Simulation summary

reaction MoO(acac)2(OH)* → MoO2(acac)2* + H* on Mo(111), acac: acetylacetonate by harmonic transition-state theory on r2SCAN+rVV10//rev-vdW-DF2 (remark: the same calculation in rev-vdW-DF2 missed its lab check on barriers; the barrier may be far too high, as the path may not begin at the reactant's lowest pose) => log10 of the backward rate constant in s⁻¹ (300 °C, per site at unit coverages) -0.4